PET-MAD-S 1.6 (machine-learned potential) predicts that ordered Ba₀.₅Ca₀.₅InAlTe₄ [P422] (ε_biax = -3% in the (001) plane) has a ΔE vs. the undeformed cell of 10.95 meV/atom and a direction-averaged in-plane stress σ_ip (positive for tension) of -1.726 GPa. r2SCAN+D3(BJ)-ATM gives SnZnZrAg [Pmmm] (fixed MgZrZnSn cell) a DOS near E_F (about ±0.2 eV) of 0.335 states/eV per atom and a mean Fermi speed of 6.609 10⁵ m/s.